Computed values

Q: What does r²SCAN give for a Ga atom (bonded to 5 O; to 4 O without the defect; 2.56 Å from the defect) at an O vacancy (charge 0; the missing O was bonded to 2 Ga and 1 Zn; nearest metals Zn at 1.5 Å, Ga at 1.5 Å, Ga at 2.6 Å, In at 3.3 Å and In at 3.8 Å) in a-InGaZnO₄ at a low density of 5.24 g/cm³ (remark: not checked against measurements; a learned potential made the glass; includes a lasting rearrangement of the glass; with the core hole its sign may differ)?
A: The Ga 1s binding energy shift without final-state effects, relative to the Ga average in the defect-free film is -0.20 eV and the initial-state chemical shift of the Ga 1s XPS binding energy from the same atom's defect-free value is -0.50 eV.

Q: What does CCSD(T)//ωB97X-D3(BJ) give for the gas-phase ion-pair formation e⁻ + SeH(iPr) → SeH⁻ + iPr⁺ + e⁻ (remark: not checked against measurements)?
A: The thermochemical threshold E_th(0 K) is 7.88 eV.

Task: estimate the rev-vdW-DF2 result for SiC adsorbed on the Al/Sc-terminated Al₃Sc(111) surface.
Answer: net Bader charge of the adsorbate -2.23 e, work function shift on adsorption at 1 adsorbate per 1.16 nm² 0.15 eV and harmonic ν_max of the adsorbate 732 1/cm

Q: What does r2SCAN+rVV10 give for COS/α-cristobalite SiO₂(101), single-silanol density 4.9 nm⁻² (0.61 intact molecules per nm²)?
A: The E_def,surf is 0.03 eV, the adsorbate preparation energy is 0.00 eV, the E_int between the deformed adsorbate and surface is -0.36 eV, the adsorption energy contribution from nonlocal vdW correlation is -0.16 eV, the adsorption ΔZPE is 0.02 eV and the highest-frequency harmonic mode of the adsorbate is 2080 1/cm.

Task: estimate the a collision-limit estimate on ωB97M-V//PBE0-D3(BJ) result for the gas-phase reaction AlMe2(nPr) → AlMe2 + nPr (remark: not checked against measurements).
Answer: upper bound on log10(k∞/s⁻¹) at 200 °C -17.8, upper bound on log10(k∞/s⁻¹) at 300 °C -11.4 and upper bound on log10(k∞/s⁻¹) at 400 °C -6.8

Task: estimate the HSE06-D3(BJ)//r2SCAN+rVV10 result for the ligand transfer F* + Al(C2H5)3 → C2H5* + AlF(C2H5)2, which hands C2H5 to a top Zn atom (originally bonded to 4 F and 1 O) on fluorinated wurtzite ZnO(10-10), with 11.9 F per nm² (1.34 nm² cell) (remark: not checked against measurements; a structure isn't fully relaxed; its electronic state is in doubt; the surface is metastable, as it has a lower form).
Answer: binding energy of the reactant on the surface before reaction (negative if bound) -1.18 eV

Task: estimate the DD-PBE0 on HSE06 geometries result for the O self-interstitial (Oᵢ) in m-ZrO₂ (charge +1, spin 1/2, about C1 symmetry, nucleus: Zr with 8 O at 2.10 to 2.30 Å, 2.19 Å from the atom with the most spin) (remark: this charge is never the stable one; the isotropic part is numerically unsure by about 3 MHz; the isotropic part lacks core polarization).
Answer: isotropic component of the ⁹¹Zr hyperfine tensor 8.54 MHz

Q: What does B2GP-PLYP-D3(BJ)//ωB97X-D3(BJ) give for the gas-phase dissociation Ru(Me-amd)2(CO) → Ru(Me-amd)(CO) + Me-amd (Me-amd: N,N'-dimethylacetamidinato) (remark: not checked against measurements)?
A: The D_0 is 3.84 eV.

Task: estimate the scalar-relativistic LDA result for an isolated neutral Ti–Pt atom pair (classical trajectories on the repulsive branch of the lowest potential curve found, at the stated c.m. energy) (remark: not checked against measurements).
Answer: σ_m at 100 eV 4.05 Å², σ_m at 300 eV 2.67 Å², σ_m at 1000 eV 1.54 Å² and σ_m at 3000 eV 0.831 Å²

Q: What does one-shot HSE06 on r2SCAN+rVV10 orbitals and geometries give for a cubic MgO (110) slab model (rock salt, Fm-3m, 10 cation layers, no substrate) (2×2 cell, with 1 × (O replaced by 2 Cl) on each face per 50 Å² cell) (remark: not checked against measurements; the k-mesh can miss a band edge)?
A: The E_vac − E_VBM averaged over both surfaces is 7.52 eV, the electron affinity referenced to the mean vacuum level of the two surfaces is 2.95 eV and the calculated electronic band gap (counting any surface states) is 4.6 eV.

Task: estimate the rev-vdW-DF2//r2SCAN+rVV10 result for the reaction SiH2(NEt2)2 → C8H21N2Si* + H* (by C-H scission; SiH2(NEt2)2 = bis(diethylamino)silane) at a full inhibitor layer of butanethiol (bound by BuSH → C4H9S* + ½ H2; 5.9 per nm²), less one molecule per cell, on clean (110) surface of molybdenum (slab cell with a surface area of 1.54 nm²) (remark: not checked against measurements; an unconfirmed saddle).
Answer: E_TS relative to the separated reactants 1.27 eV, E_TS − E_IS, with the adsorbed state as initial state (IS) 1.76 eV and increase in TS energy caused by the inhibitor, relative to the uninhibited surface, each at its best site 3.84 eV

Task: estimate the r2SCAN+rVV10 result for wz-AlN with a cation-site Y concentration of 33.3% (film orientation (0001), 0% biaxial strain, Al₃₂Y₁₆N₄₈ simulation cell, one quasi-random structure).
Answer: cell volume per cation 25.05 Å3, ratio of lattice constants c/a 1.545, average internal parameter u 0.3930 and average in-plane stress (positive = tensile, negative = compressive) 0.0 GPa

Task: estimate the r²SCAN result for an O atom (bonded to 2 In and 1 Ga; 3.29 Å from the defect) at an O vacancy holding one H (charge -1; as H on metal; the missing O was bonded to 3 In and 1 Ga; nearest metals In at 1.8 Å, In at 2.4 Å, Ga at 2.6 Å, In at 3.5 Å and In at 3.6 Å) in amorphous In-Ga-Zn oxide (In:Ga:Zn = 2:1:1) (remark: not checked against measurements; a learned potential made the glass; it may ionize in a larger cell; metals trap two of the electrons, and in HSE06 such forms are almost never as stable as charge +1; includes a lasting rearrangement of the glass; without the cell's charged background, about 0.2 eV higher per unit of positive charge; with the core hole its sign may differ).
Answer: O 1s binding energy shift without final-state effects, relative to the O average in the defect-free film -0.45 eV and initial-state chemical shift of the O 1s XPS binding energy from the same atom's defect-free value -0.29 eV

Q: What does rev-vdW-DF2//r2SCAN+rVV10 give for the etch step HCl(g) → Cl (on 3 Ti) + H (on 3 Ti) (HCl breaking its H-Cl bond) on bare titanium (0001) facet (A = 1.19 nm² per surface cell) (remark: not checked against measurements; its electronic state is in doubt; r2SCAN+rVV10's magnetism here may be an artefact)?
A: The reaction energy from the separated reactants to the product is -3.97 eV.

Q: What does harmonic transition-state theory on optB88-vdW//rev-vdW-DF2 give for the decomposition of surface-bound H₂O₂ to surface-bound OOH and hydrogen adatom on W(110) (remark: the same calculation in rev-vdW-DF2 missed its lab check on barriers; probably too high; only an estimate, as no saddle converged; a reactant or product has no intact minimum)?
A: The log10 of the reverse rate constant in s⁻¹ at 300 °C, per site at unit coverages is 10.9.

Q: What does transition-state theory on optB88-vdW//r2SCAN+rVV10 give for MoCl5 adsorbed on a full inhibitor layer of acetylacetone (enol) (bound by Hacac → C5H7O2* + ½ H2; 2.4 per nm²) on clean (111) surface of platinum (1.67 nm² supercell, gas pressure 10 Pa) (remark: not checked against measurements; with estimated vibrations)?
A: The log₁₀ of the equilibrium fractional surface coverage of the undissociated molecule at 400 °C, reactions excluded is -7.9.